First-principles data

r2SCAN+rVV10 predicts that wurtzite GaN with Be on 12.5% of the cation sites and Ti on 12.5% of the cation sites (stress-free, one quasi-random Ga36Be6Ti6N48 cell) has an effective coordination number of Ga of 4.0, a mean bond length of Ga of 1.941 Å, an effective coordination number of Ti of 3.9, a mean bond length of Ti of 1.919 Å, an effective coordination number of Be of 3.9 and a mean bond length of Be of 1.811 Å.
r2SCAN+rVV10 predicts that layered hexagonal (held flat) GaN with Sc on 50% of the cation sites (clamped to the wurtzite phase's (0001) plane at -3% biaxial strain, one quasi-random Ga24Sc24N48 cell) has an effective coordination number of Ga of 3.1, a mean bond length of Ga of 1.841 Å, an effective coordination number of Sc of 3.8, a mean bond length of Sc of 2.021 Å, an effective coordination number of N of 3.2 and a mean bond length of N of 1.912 Å.
r2SCAN+rVV10 gives polar o-ZrO2 with 6.25% of the cations replaced by Ga and 1.56% of the O sites left vacant as compensation ((111) growth plane, 0% biaxial strain, disorder represented by a single quasi-random Zr30Ga2O63 supercell) an effective coordination number of Ga of 4.9, a mean bond length of Ga of 1.956 Å, an effective coordination number of Zr of 6.6, a mean bond length of Zr of 2.138 Å, an effective coordination number of O of 3.3 and a mean bond length of O of 2.126 Å.
r2SCAN+rVV10 predicts that polar orthorhombic (Pca21) ZrO2 with Ga on 6.25% of the cation sites and Nb on 6.25% of the cation sites (unstressed, disorder represented by a single Zr28Ga2Nb2O64 quasirandom cell) has an effective coordination number of Ga of 5.5, a mean bond length of Ga of 2.015 Å, an effective coordination number of Zr of 6.6, a mean bond length of Zr of 2.139 Å, an effective coordination number of Nb of 6.3 and a mean bond length of Nb of 2.033 Å.
r2SCAN+rVV10 gives monoclinic HfO2 (P21/c) alloyed with Ga and Nb at 12.5% and 12.5% of the metal sites, respectively (unstressed, disorder represented by a single Hf24Ga4Nb4O64 quasirandom cell) an effective coordination number of Ga of 5.3, a mean bond length of Ga of 1.990 Å, an effective coordination number of Hf of 6.6, a mean bond length of Hf of 2.115 Å, an effective coordination number of Nb of 6.3 and a mean bond length of Nb of 2.027 Å.
r2SCAN+rVV10 gives B1-phase Ga0.75Sc0.25N with Al occupying 8.33% of cation sites (unstressed, disorder represented by a single Ga32Sc12Al4N48 quasirandom cell) an effective coordination number of Ga of 5.9, a mean bond length of Ga of 2.121 Å, an effective coordination number of Sc of 6.0, a mean bond length of Sc of 2.188 Å, an effective coordination number of Al of 6.0 and a mean bond length of Al of 2.075 Å.
r2SCAN+rVV10 predicts that sphalerite-type GaN with Sc occupying 4.17% of the cation sublattice (unstressed, disorder represented by a single Ga46Sc2N48 quasirandom cell) has an effective coordination number of Ga of 4.0, a mean bond length of Ga of 1.946 Å, an effective coordination number of Sc of 4.0, a mean bond length of Sc of 2.057 Å, an effective coordination number of N of 4.0 and a mean bond length of N of 1.950 Å.
r2SCAN+rVV10 gives w-GaN:Y with Y at 16.7% of cation sites ((0001) growth plane, -2% biaxial strain, disorder represented by a single quasi-random Ga40Y8N48 supercell) an effective coordination number of Ga of 4.0, a mean bond length of Ga of 1.943 Å, an effective coordination number of Y of 4.0, a mean bond length of Y of 2.197 Å, an effective coordination number of N of 3.7 and a mean bond length of N of 1.961 Å.
r2SCAN+rVV10 predicts that layered hexagonal (held flat) GaN with Nd on 8.33% of the cation sites (stress-free, one quasi-random Ga44Nd4N48 cell) has an effective coordination number of Ga of 3.6, a mean bond length of Ga of 1.951 Å, an effective coordination number of Nd of 4.5, a mean bond length of Nd of 2.299 Å, an effective coordination number of N of 3.4 and a mean bond length of N of 1.955 Å.
r2SCAN+rVV10 predicts that zinc blende Ga0.75Sc0.25N with O on 6.25% of the anion sites and compensating vacancies on 2.08% of the cation sites (stress-free, one quasi-random Ga35Sc12N45O3 cell) has an effective coordination number of Ga of 4.0, a mean bond length of Ga of 1.954 Å, an effective coordination number of Sc of 4.0, a mean bond length of Sc of 2.061 Å, an effective coordination number of N of 3.9 and a mean bond length of N of 1.977 Å.
r2SCAN+rVV10 gives wurtzite GaN with Ca on 25% of the cation sites and Ge on 25% of the cation sites (stress-free, one quasi-random Ga24Ca12Ge12N48 cell) an effective coordination number of Ga of 3.8, a mean bond length of Ga of 1.956 Å, an effective coordination number of Ca of 4.0, a mean bond length of Ca of 2.283 Å, an effective coordination number of Ge of 3.7 and a mean bond length of Ge of 1.871 Å.
r2SCAN+rVV10 predicts that w-Ga0.75Sc0.25N:Gd with Gd at 2.08% of cation sites (unstressed, disorder represented by a single Ga35Sc12GdN48 quasirandom cell) has an effective coordination number of Ga of 4.0, a mean bond length of Ga of 1.957 Å, an effective coordination number of Sc of 4.0, a mean bond length of Sc of 2.077 Å, an effective coordination number of Gd of 4.0 and a mean bond length of Gd of 2.225 Å.
r2SCAN+rVV10 gives sphalerite-type Ga0.75Sc0.25N with Gd occupying 16.7% of the cation sublattice (unstressed, disorder represented by a single Ga28Sc12Gd8N48 quasirandom cell) an effective coordination number of Ga of 4.0, a mean bond length of Ga of 1.975 Å, an effective coordination number of Sc of 4.0, a mean bond length of Sc of 2.080 Å, an effective coordination number of Gd of 4.0 and a mean bond length of Gd of 2.250 Å.
r2SCAN+rVV10 gives tetragonal (P42/nmc) Hf0.5Zr0.5O2 with La on 3.12% of the cation sites, Ga on 3.12% of the cation sites and compensating vacancies on 1.56% of the O sites (stress-free, one quasi-random Hf15Zr15LaGaO63 cell) an effective coordination number of Ga of 4.0, a mean bond length of Ga of 1.878 Å, an effective coordination number of O of 3.3 and a mean bond length of O of 2.135 Å.
r2SCAN+rVV10 predicts that w-GaN:B with B at 4.17% of cation sites ((0001) growth plane, -3% biaxial strain, disorder represented by a single quasi-random Ga46B2N48 supercell) has an effective coordination number of Ga of 4.0, a mean bond length of Ga of 1.912 Å, an effective coordination number of B of 4.0, a mean bond length of B of 1.626 Å, an effective coordination number of N of 3.8 and a mean bond length of N of 1.887 Å.
r2SCAN+rVV10 gives sphalerite-type Ga0.75Sc0.25N with Y occupying 2.08% of the cation sublattice (unstressed, disorder represented by a single Ga35Sc12YN48 quasirandom cell) an effective coordination number of Ga of 4.0, a mean bond length of Ga of 1.961 Å, an effective coordination number of Sc of 4.0, a mean bond length of Sc of 2.069 Å, an effective coordination number of Y of 4.0 and a mean bond length of Y of 2.191 Å.